DFT results

amorphous Si2N2O surface bearing 1.7 NH2, 3.4 OH and 3.4 NH nm⁻², surface N atom (bonded to H and 3 Si; donating an H bond to O; 2.1 Å below the adsorbate-free surface's top heavy atom) beside intact adsorbed AlCl3, coverage 0.85 × 10¹⁴ cm⁻² | PBEsol ΔSCF on r2SCAN+rVV10 geometries (remark: its lab check passed, but had no case like this; one small patch, and a learned potential made the glass; the surface is metastable, as it has a lower form; a bond of the surface opens) | E_B(N 1s) (adsorbate-free surface E_vac = 0, calibrated to one experimental line) 403.92 eV | N 1s binding energy shift relative to the substrate peak 1.63 eV
sixth transition state in the aqueous cleavage of the Si-O bond of Si(NH2)3-OSiH3 (a cluster model of silicon oxynitride) by H2PO4⁻, 3 further explicit waters, etchant at 1 mol/L, associative path; at this point: Si-O breaks and H transfer | ωB97M-V/SMD//B3LYP-D4 | Si–O(leaving group) Wiberg bond index 0.12 | q_IAO(central Si) 1.78 e | IAO partial charge of the leaving oxygen atom -0.92 e